Simulation summary

SbAsN₆ (R3, rhombohedral), [112̄0] axis strained uniaxially by +1.5% by r2SCAN+D4 (remark: doubtful) -> mean clamped-ion dielectric constant 8.851, zero-frequency electronic refractive index (directional average) 2.975
BaScAgS₂Se (Cmcm, orthorhombic) by PBEsol (remark: without LO-TO splitting) -> highest phonon wavenumber at q = 0 (without LO–TO splitting) 302 1/cm
ordered Ba₀.₅Sr₀.₅AgGa₃ (Amm2, orthorhombic) by r²SCAN -> average volume per atom 22.1 A^3/atom
Ca₂MgO₃ (P3̄m1, trigonal) by LDA -> total (electronic + ionic) dielectric constant 13.7
ZnCdHg2SeTe3 (Pmm2) by Stillinger-Weber (force field) -> polycrystalline transverse sound velocity 1.653 km s⁻¹, elastic Debye temperature θD 176.0 K
CaLaPdAg (Amm2) by MACE-MPA-0 (machine-learned potential) -> bulk modulus K 49 GPa
BeZn₃Te₄ (I4̄2m, tetragonal), (001)-plane biaxial strain: -1% by r²SCAN -> minimum optical phonon frequency ω_min at the Γ point (imaginary modes negative) 63.28 1/cm, mean clamped-ion dielectric constant 7.606, zero-frequency electronic refractive index (directional average) 2.758, linear birefringence (e-ray index minus o-ray index) 0.012
ordered MgSe₀.₇₅Te₀.₂₅ (Cm, monoclinic), [010] axis strained uniaxially by +0.5% by mBJ -> calculated smallest direct gap 3.260 eV
Sn4GeSi3 (Pmm2) by PBEsol (remark: without LO-TO splitting) -> highest phonon wavenumber at q = 0 (without LO–TO splitting) 387 1/cm
Ag₃SO₄F (P4̄3m, cubic), at 8 GPa by PBEsol+D3(BJ) -> average volume per atom 12.2 A^3/atom
Au₃Sn₆BiSb₂ (C2/m, monoclinic), [001] axis strained uniaxially by +1.5% by PBEsol -> average volume per atom 25.5 A^3/atom
YTiNO₂ (I2₁2₁2₁, orthorhombic) by r²SCAN -> hole eff. mass (directional harmonic avg.) 0.901 m0
rock salt sodium fluoride, (111)-plane biaxial strain: -3% by LDA -> strain energy Es 8.304 meV/atom, mean in-plane normal stress in the tension-positive convention -3.497 GPa
Ag₂InF₅ (Immm, orthorhombic) by PET-MAD-S 1.6 (machine-learned potential) -> average volume per atom 14.7 A^3/atom
Na2TiCrSe4 (P2/m) by PBEsol -> E_f -0.96 eV per atom
MgLaGa₂ (P4/mmm, tetragonal) by LDA -> DOS near EF (about ±0.2 eV) 0.490 states/eV per atom